First-principles data

Compound & System & Method & Remark & log10 of the net rate per site in s⁻¹ at 250 °C, ignoring competing reactions & log10 of the net rate per site in s⁻¹ at 400 °C, ignoring competing reactions & log10 of the net rate per site in s⁻¹ at 550 °C, ignoring competing reactions \\
\hline
amorphous MoO3 with 4.1 OH per nm² (a model of molybdenum's native oxide) & reaction O-[C3H9Si]* + MoO2Cl2 → O-MoOCl2(O[C3H9Si])* at a full inhibitor layer of (dimethylamino)trimethylsilane (bound by SiMe3(NMe2) + H* → SiC3H9* + C2H7N; 2.7 per nm²), 1.46 nm² cell, gas at 10 Pa & transition-state theory on ωB97M-V//r2SCAN+rVV10 & not checked against measurements; from a constrained structure, not a true saddle; one patch of a glass that a learned potential made; the product can fall back, so it assumes a further step that takes 1 s; with estimated vibrations & -11.4 & -12.0 & -12.4 \\